Simulation summary

With PET-OMat-S (machine-learned potential), we obtain for S on the P site in Ni4Ca2PAs3 [P-4m2, No. 115] (substitution level 1/4) a substitution energy of 0.21 eV.